First-principles data

PET-OMat-S+D3(BJ) (machine-learned potential) predicts that Mg2CdO3 in Immm (+3% biaxial strain in the (001) plane) has a strain energy Es of 17.26 meV per atom and a ⟨σ∥⟩ (tension positive) of 8.294 GPa. B3LYP gives anatase (TiO₂) (+0.8% biaxial strain in the (100) plane) a calculated direct band gap of 4.123 eV. As measured, unstrained TiO2 (anatase, I41/amd) has a smallest direct gap of 3.5 eV.